When the Pt_Sc defect in hexagonal delafossite CuO2Sc (1/8 substitution) is calculated with PBEsol+SOC, the total spin magnetic moment of the cell is 0.980 Bohr magnetons, the maximum site-projected spin moment is 0.516 Bohr magnetons and the maximum absolute local orbital moment is 0.248 Bohr magnetons.